First-principles data

| Crystal | Symmetry | Theory | Result |
|---|---|---|---|
| orthorhombic ZnCo2MnO4 | Pmn21 | r2SCAN+U+rVV10 | gain of a spin spiral over the lowest collinear order 0.3 meV per magnetic atom |
| alpha-NaMnO2 | C2/m | r2SCAN | gain of a spin spiral over the lowest collinear order 0.6 meV per magnetic atom; twist of the spin spiral 588 ° per nm; period of the spin spiral 6 Å; angle from collinear of the spiral's nearest spins that turn 12 ° |
| orthorhombic VOBr2 (vanadium oxydibromide) | Immm | r2SCAN+rVV10 | gain of a spin spiral over the lowest collinear order 0.5 meV per magnetic atom; period of the spin spiral 11 Å; angle from collinear of the spiral's nearest spins that turn 57 °; twist of the spin spiral 341 ° per nm |
| monoclinic Ac2CoMnO6 | C2/m | r2SCAN+U | gain of a spin spiral over the lowest collinear order 0.0 meV per magnetic atom; twist of the spin spiral 0 ° per nm; angle from collinear of the spiral's nearest spins that turn 0.00 °; share of a twist's cost that competing couplings take away 25 % |
| cubic Ba2NiIrO6 | Fm-3m | r2SCAN+U | gain of a spin spiral over the lowest collinear order 1.5 meV per magnetic atom; twist of the spin spiral 227 ° per nm; period of the spin spiral 16 Å; angle from collinear of the spiral's nearest spins that turn 53 ° |
| Fe3(PO4)2·8H2O | C2/m | r2SCAN+U+rVV10 | gain of a spin spiral over the lowest collinear order 0.0 meV per magnetic atom; share of a twist's cost that competing couplings take away 100 %; angle from collinear of the spiral's nearest spins that turn 0.00 °; twist of the spin spiral 0 ° per nm |
| orthorhombic LiCoPO4 (lithium cobalt phosphate) | Cmcm | r2SCAN+U | gain of a spin spiral over the lowest collinear order 0.4 meV per magnetic atom; twist of the spin spiral 203 ° per nm; period of the spin spiral 18 Å; angle from collinear of the spiral's nearest spins that turn 58 ° |